Q: What does r²SCAN-D4//ωB97X-D3(BJ) give for the vapor-phase elimination of atomic Cl from TaOCl3 to give TaOCl2 (remark: not checked against measurements)?
A: The bond dissociation energy at 0 K is 4.93 eV.

Task: estimate the r²SCAN+rVV10 result for the etch step (*NH)2(*O)SiF + HF(g) → (*NH)2SiF2 + *OH (HF breaking the Si-O back bond) on a-Si2N2O slab carrying 1.7 NH2, 3.4 OH and 3.4 NH per nm² of surface (before its 1.64 Å bond breaks, the reacting Si has bonded neighbors F at 1.59 Å, O at 1.64 Å and N at 1.69 and 1.71 Å, simulation cell area 1.18 nm²) (remark: not checked against measurements; its edge-sharing tetrahedra may be unusually reactive; one patch of a glass that a learned potential made; one site of one small amorphous model; the surface is metastable, as it has a lower form).
Answer: reaction energy (from the separated reactants to the product) -0.76 eV

Q: What does r²SCAN give for a Sb_Al center in ordered Ga0.125Al0.875N (space group Cm) (atomically ordered alloy, substitution at the 4b Wyckoff site, 4 neighbouring N atoms, average site–N distance 1.89 Å)?
A: The local moment on the Sb atom (charge -1, in its PAW sphere) is 0.18 μB.

Task: estimate the HSE06 + one-dimensional multiphonon theory result for a Ba_Hf center in baddeleyite-type hafnium(IV) oxide (net magnetization 0 μB (q = 0), 1 μB (q = -1)) (remark: one charge is never the lowest (negative U); the host also self-traps holes; other routes probably dominate; such values missed their lab check badly, and real capture can be far faster).
Answer: direct multiphonon capture cross-section at 300 K (hole capture at charge -1) 6.9e-16 cm², direct multiphonon capture cross-section at 150 K (hole capture at charge -1) 2.4e-16 cm², direct multiphonon capture cross-section at 450 K (hole capture at charge -1) 1.1e-15 cm², direct multiphonon capture coefficient at 300 K (hole capture at charge -1) 4.6e-09 cm³/s and activation energy of the capture cross-section near 300 K (hole capture at charge -1) 0.04 eV

Task: estimate the BEEF-vdW on rescaled rev-vdW-DF2 geometries result for substitutional Br at a site 2.1 Å below the Ru(0001) surface (remark: the same calculation in rev-vdW-DF2 missed its lab check on pure metals).
Answer: substitution energy (Br taken from gaseous HBr minus ½ H2, Ru returned to solid Ru) 4.50 eV and segregation energy (from the like site 4.2 Å deep, negative if this site is favored) 0.18 eV

Q: What does PBEsol ΔSCF on r²SCAN+rVV10 geometries give for a Cl atom (bonded to Ti, and to Ru of the surface; one of 4 alike) of intact adsorbed TiCl4 on clean RuAl(110) (coverage 1.00 × 10¹⁴ cm⁻²) (remark: its lab check passed, but had no case like this; partly dissociated, with a bond stretched by over 18%; at best metastable, as a reacted form is lower)?
A: The core-level Cl 2p3/2 binding energy (from the Fermi level, calibrated to one measured line) is 198.58 eV.

Task: estimate the dielectric-dependent range-separated hybrid r²SCAN result for a vacancy of Se beside a vacancy of Se in free-standing monolayer PdSe2 (pentagonal).
Answer: most stable charge with Fermi level in mid gap 0.00 e, highest stable charge 1 e and lowest stable charge -1 e

Task: estimate the r²SCAN+rVV10 result for the etch step CF4(g) → CF3 (on 3 Mo) + F (on 3 Mo) (CF4 breaking its C-F bond) on bare Mo(110) (1.12 nm² cell).
Answer: Bader charge of the reacting C atom at the transition state 2.29 e and Bader charge of the reacting F atom at the transition state -0.67 e

Task: estimate the HSE06 ΔSCF on r²SCAN geometries result for an In atom (with a share of the trapped electrons; neighbours O at 2.04, 2.10 and 2.10 Å; nearest metal Zn at 2.79 Å; 1.73 Å from the defect) at an O vacancy (charge 0; the missing O was bonded to 2 In and 1 Ga; nearest metals In at 1.7 Å, Ga at 1.7 Å, In at 1.8 Å, Zn at 3.4 Å and In at 3.8 Å) in a-InGaZnO4 at a low density of 4.75 g/cm³ (remark: not checked against measurements; a learned potential made the glass).
Answer: core-level In 3d binding-energy shift (relative to its element's mean in the defect-free film) -0.18 eV

Task: estimate the detailed balance with unit sticking on rev-vdW-DF2 result for HCN adsorbed on the Si-terminated (10-11) surface of hexagonal MoSi2 (remark: this method missed its lab check on binding energies).
Answer: log10 of the desorption rate constant in s⁻¹ (200 °C) -3.9, log10 of the desorption rate constant in s⁻¹ (300 °C) -0.2 and log10 of the desorption rate constant in s⁻¹ (400 °C) 2.4

Q: What does HSE06-D3(BJ)//r²SCAN+rVV10 give for the reaction Ru(PhEt)(Et-chd) → RuC8H12(H)* + C8H10* (addition of the surface's N-H to its Et-chd ligand and its Ru, with what it took from the surface in brackets, in which further bonds part too; Ru(PhEt)(Et-chd) = (1-ethyl-1,4-cyclohexadiene)(ethylbenzene)ruthenium) on β-Si3N4(0001) with surface group densities of 6.0 nm⁻² (OH) and 6.0 nm⁻² (NH) (supercell area of 1.50 nm²) (remark: r2SCAN+rVV10 missed its lab check on barriers; a higher saddle may lie on the way; a lower path may exist; a spin crossing wasn't calculated; the slab has a lower form)?
A: The activation barrier (from the adsorbed state) is 2.54 eV and the transition-state energy (relative to the separated reactants) is 1.58 eV.

Task: estimate the PBEsol result for B/Y co-substituted AlN in the layered hexagonal phase, kept flat, with cation-site fractions of 12.5% and 12.5%, respectively (unstressed, disorder represented by a single Al36B6Y6N48 quasirandom cell) (remark: not checked against measurements).
Answer: lattice constant a 3.402 Å and lattice constant c 4.181 Å

Task: estimate the r²SCAN on r²SCAN+rVV10 geometries result for the reaction Sr-O + H2O → Sr-OH + H-O of one molecule with one Sr-O bond in a-SrTiO3 (one site picked for a low TS, d(Sr–O) = 2.76 Å, CN(attacked Sr) = 7 O, CN(leaving O) = 2 Ti + 2 Sr, angles to the bond at O = 93°, 95°, 135°) (remark: barely checked against measurements; a learned potential made the glass; other bonds change too; probably about 0.2 eV too low, to judge by coupled cluster on molecules; the search is unsure in glasses with a metal; the attacked bond doesn't fully break).
Answer: transition-state energy (relative to the free gas and the empty glass) -0.49 eV and activation barrier (from the molecule's lowest state beside the bond) 0.24 eV

Q: What does r²SCAN on HSE06 geometries give for interstitial N in wurtzite AlN (space group P63mc) (charge 0, spin 1/2, about Cs symmetry, nucleus: N with 4 Al at 1.86 to 1.91 Å, 2.8 Å from the atom with the most spin, mean of 2 alike) (remark: in a test radical the isotropic part was over 25% off the all-electron value)?
A: The isotropic ¹⁴N hyperfine coupling a is 3.36 MHz and the axial ¹⁴N hyperfine coupling b (A∥ = a + 2b) is 1.07 MHz.

Q: What does HSE06-D3(BJ)//r²SCAN+rVV10 give for an inhibitor layer of butylamine (bound by BuNH2 + OH* → C4H10N* + H2O) on amorphous SiO2 with 4.1 OH per nm² (1.45 nm² cell) (remark: r2SCAN+rVV10 missed its lab check on layers' densities and losses; one patch of a glass that a learned potential made; the full layer is unfavourable at 200 °C and 100 Pa; the slab has a lower form; this layer may not form)?
A: The reaction energy per added molecule (from 2.8 to 3.4 per nm²) is 0.30 eV and the reaction energy per added molecule (from 3.4 to 4.1 per nm²) is 0.88 eV.

Q: What does harmonic transition-state theory on rev-vdW-DF2 give for transfer of CH2 from adsorbed Hf(CH2) to the Hf/N-terminated HfN(100) surface, leaving Hf* (remark: this method missed its lab check on barriers; the program warned about an electronic state)?
A: The log10 of the forward rate constant in s⁻¹ (200 °C) is -9.2, the log10 of the forward rate constant in s⁻¹ (300 °C) is -5.4, the log10 of the forward rate constant in s⁻¹ (400 °C) is -2.7 and the log10 of the backward rate constant in s⁻¹ (300 °C, per site at unit coverages) is 8.7.

Q: What does PBE0-D3(BJ)//ωB97X-D3(BJ) give for the gas-phase ion-pair formation e⁻ + GeF(OH)3 → GeF(OH)2⁺ + OH⁻ + e⁻ (remark: not checked against measurements)?
A: The thermochemical threshold energy at 0 K is 11.13 eV.

Task: estimate the PBEsol on HSE06 geometries result for the Vac_O-H_i associate in hexagonal lanthanum sesquioxide (space group P-3m1) (charge -2, spin 3/2, on the O site with 4 La at a mean 2.39 Å, about C3v symmetry, nucleus: La with 7 O at 2.35 to 2.86 Å and 1 H at 2.44 Å, 6.07 Å from the atom with the most spin) (remark: the ground state is unsure).
Answer: net spin on the atom (in its Voronoi cell) 0.021 electrons

Task: estimate the LAK on r²SCAN geometries result for an O atom (bonded to 2 In and 2 Ga; 3.19 Å from the defect) at interstitial H (charge -1; as a hydroxyl; nearest metals In at 2.4 Å, In at 2.6 Å, In at 2.7 Å, In at 2.8 Å and Ga at 3.1 Å) in amorphous In-Ga-O with In:Ga = 2:1 (remark: such values missed their lab check; a learned potential made the glass; metals trap two of the electrons, and in HSE06 such forms are almost never as stable as charge +1).
Answer: quadrupole coupling C_Q of ¹⁷O 2.04 MHz

Task: estimate the detailed balance with unit sticking on RPBE//rev-vdW-DF2 result for CH2C(NH2)NH2/NiSi(111) with mixed Ni/Si termination (remark: the same calculation in rev-vdW-DF2 missed its lab check on binding energies).
Answer: log10 of the desorption rate constant in s⁻¹ (200 °C) 7.0, log10 of the desorption rate constant in s⁻¹ (300 °C) 9.0 and log10 of the desorption rate constant in s⁻¹ (400 °C) 10.3

Task: estimate the ωB97M-V//ωB97X-D3(BJ) result for gaseous Hf(MeCp)2(OMe) (name: methoxobis(methylcyclopentadienyl)hafnium) (remark: not checked against measurements).
Answer: vertical ionization energy 5.32 eV and adiabatic ionization energy 5.25 eV

Task: estimate the r²SCAN+rVV10 result for a shorted capacitor of tetragonal (P4mm) PbTiO3 (001) between Pt(001) electrodes (17 cation planes thick, ending in PbO, at -2% biaxial strain, fcc Pt strained to fit the film, abrupt single-domain model, at the interface that the polarization points away from) (remark: not checked against measurements).
Answer: distance from the film's outermost cations to the electrode's first plane 2.65 Å, buckling of the electrode's first plane 0.32 Å, Bader charge of the nearer half of the electrode 1.01 e/nm², mean Bader charge of the film's outermost O -1.02 e and greatest height of the film's O beyond its outermost cations 0.53 Å

Task: estimate the r²SCAN result for the O-site Cl dopant in amorphous InGaZnO (In/Ga/Zn = 2/2/1) (charge -1, as a chloride ion, with two electrons trapped near it, with Cl bonded to Ga at 2.51 Å, In at 2.51 Å, In at 2.88 Å) (remark: a learned potential made the glass; in a larger cell the conduction band may take its electrons).
Answer: highest harmonic wavenumber of the defect's atoms, with the host held 262 cm-1 and Bader charge of that Cl -0.68 e

Task: estimate the PBE0-D3(BJ)//ωB97X-D3(BJ) result for gaseous NiS (name: nickel monosulfide) (remark: not checked against measurements; the double hybrid and the other functionals disagree; not a one-electron transition, so may not be a spectrum's first strong band).
Answer: vertical electron affinity 1.70 eV

Task: estimate the r²SCAN ΔSCF on r²SCAN+rVV10 geometries result for a C atom (bonded to O and 2 C, and to Ni of the surface; one of 2 alike) of intact adsorbed hexafluoroacetylacetone (enol) on bare NiAl(110) (coverage 1.08 per nm²) (remark: its lab check passed, but had no case like this).
Answer: core-level C 1s binding energy (from the Fermi level, calibrated to one measured line) 285.87 eV

Q: What does r²SCAN give for monoclinic (P21/c) ZrO2 with Ca on 3.12% of the cation sites and Ta on 6.25% of the cation sites (stress-free, one quasi-random Zr29Ta2CaO64 cell) (remark: not checked against measurements)?
A: The shortest edge of the pseudocubic cell is 5.149 Å, the middle edge of the pseudocubic cell is 5.222 Å and the longest edge of the pseudocubic cell is 5.326 Å.

Q: What does HSE06-D3(BJ)//r²SCAN+rVV10 give for the reaction AsH3(g) → AsH2* + H* (dissociative adsorption) at the two atoms of one dimer (bare Si and bare Si) on clean Si(001)-(2×1) with a single subsurface As dopant atom just under the site (surface supercell of 2.36 nm²) (remark: r2SCAN+rVV10 missed its lab check on barriers; its electronic state is in doubt)?
A: The activation barrier (from the adsorbed state) is 0.73 eV, the transition-state energy (relative to the separated reactants) is -0.41 eV and the reverse barrier is 1.96 eV.

Q: What does LAK on r²SCAN geometries give for an O atom (bonded to 1 Ga and 3 Zn; 3.18 Å from the defect) at interstitial H (charge -1; as a hydroxyl; nearest metals Ga at 2.4 Å, Zn at 2.5 Å, Zn at 2.6 Å, Zn at 2.7 Å and Ga at 2.9 Å) in amorphous 1:3:6 indium-gallium-zinc oxide (remark: such values missed their lab check; a learned potential made the glass; metals trap two of the electrons, and in HSE06 such forms are almost never as stable as charge +1; includes a lasting rearrangement of the glass)?
A: The quadrupole coupling C_Q of ¹⁷O is 3.31 MHz.

Q: What does RPBE//rev-vdW-DF2 give for the reaction 19/6 NiAl(s) + NiCl2(g) → 5/6 Ni5Al3(s) + 1/3 [AlCl3]2(g) (remark: this method missed its lab check, putting depositions too far uphill)?
A: The electronic reaction energy is -2.80 eV, the reaction free energy with each gas at 1 bar (200 °C) is -2.14 eV, the reaction free energy with each gas at 1 bar (300 °C) is -2.01 eV and the reaction free energy with each gas at 1 bar (400 °C) is -1.88 eV.

Task: estimate the PBEsol on HSE06 geometries result for the Ga_Si-In_Si associate in c-elemental silicon (charge -1, spin 1/2, about C3v symmetry, nucleus: Si with 3 Si at 2.33 to 2.34 Å and 1 In at 2.52 Å, 4.2 Å from the atom with the most spin, mean of 3 alike) (remark: the isotropic part lacks core polarization).
Answer: isotropic ²⁹Si hyperfine coupling a -5.40 MHz and axial ²⁹Si hyperfine coupling b (A∥ = a + 2b) -3.30 MHz

Q: What does ωB97M-V//r²SCAN+rVV10 give for the reaction Mn* + 2 Cl* + 2 Hhfac(g) → Mn vacancy + Mn(hfac)2(g) + 2 HCl(g) at a top Mn atom (originally bonded to 5 Cl) on MnCl2(10-14) (cell area 1.58 nm²) (remark: r2SCAN+rVV10 missed its lab check on which materials etch)?
A: The overall reaction energy per atom removed is 2.54 eV.

Task: estimate the HSE06 + transition-state theory with r²SCAN prefactors result for H interstitial in amorphous In-Ga-Zn-O (In:Ga:Zn = 4:2:3) (168-atom cell, configuration 4) (remark: a learned potential made the glass; the activation energy is too high, to judge by measurements).
Answer: activation energy of the defect's diffusivity (charge +1, 100 to 400 °C) 1.64 eV and log10 of the diffusivity's Arrhenius prefactor in cm²/s (charge +1, 100 to 400 °C) -0.4